Computed values

| formula | functional | remark | valence band discontinuity ΔE_v (positive if higher in the film) [eV] | conduction band discontinuity ΔE_c (positive if higher in the film) [eV] |
|---|---|---|---|---|
| orthorhombic InGaN2(100) [wurtzite (11-20)]/orthorhombic BaTiO3(010) heterointerface, coincidence cell 3 | r2SCAN+rVV10 with HSE06 band edges | - | 1.86 | -0.0563 |
| trigonal Rb2PtC2(10-10)/cubic LiBr(100) heterointerface | r2SCAN+rVV10 with HSE06 band edges | - | 2.22 | -2.42 |
| P4/nmm BiOI(001) on Pm-3m SrTiO3(100), fit 2 | r2SCAN+rVV10 with HSE06 band edges | - | 0.229 | -1.10 |
| cubic PbS(110)/HfO2(110) (Pca2_1) heterointerface | r2SCAN+rVV10 with HSE06 band edges | - | 2.90 | -2.70 |
| tetragonal Ga2AsP(100) [zincblende (110)]/orthorhombic Sb2S3(101) heterointerface, coincidence cell 3 | r2SCAN+rVV10 with HSE06 band edges | - | 1.52 | 1.49 |
| I-4 ZnIn2Te4(001) on P-4m2 AlInP2(001) [zincblende (100)], fit 2 | r2SCAN+rVV10 with HSE06 band edges | - | -0.0309 | -0.772 |
| tetragonal CaCrO4(110)/hexagonal ZnO(10-10) heterointerface | r2SCAN+rVV10 with HSE06 band edges | - | -1.43 | -0.391 |
| monoclinic Ag2SiS3(001)/cubic SiC2N4(100) heterointerface | r2SCAN+rVV10 with HSE06 band edges | - | 3.03 | -0.0255 |
| cubic NaBr(100)/tetragonal PrOBr(001) heterointerface | r2SCAN+rVV10 with HSE06 band edges | 4f levels left out | 0.480 | 0.439 |
| orthorhombic Na2PtO2(001)/trigonal Si3N4(10-10) heterointerface | r2SCAN+rVV10 with HSE06 band edges | - | -0.632 | -3.59 |
| trigonal MgAl2C2(10-11)/orthorhombic LaBO3(100) heterointerface, coincidence cell 2 | r2SCAN+rVV10 with HSE06 band edges | - | 3.65 | -0.552 |
| tetragonal Si3Ge(110) [diamond structure (100)]/tetragonal Cu2ZnSnS4(001) heterointerface, coincidence cell 3 | r2SCAN+rVV10 with HSE06 band edges | - | 0.618 | 0.113 |
| Fm-3m KBr(110) on C2/m Na5NpO6(010) | r2SCAN+rVV10 with HSE06 band edges | - | -0.469 | 2.11 |
| hexagonal BaAgSb(10-10)/rhombohedral RbTmS2(0001) heterointerface, coincidence cell 2 | r2SCAN+rVV10 with HSE06 band edges | 4f levels left out | -0.0698 | -2.90 |
| P4/nmm SrHBr(001) on P63/mmc MoTe2(0001) | r2SCAN+rVV10 with HSE06 band edges | - | -1.92 | 1.64 |
| tetragonal RbN3(001)/tetragonal CdZnTe2(001) [zincblende (100)] heterointerface | r2SCAN+rVV10 with HSE06 band edges | - | -1.70 | 2.33 |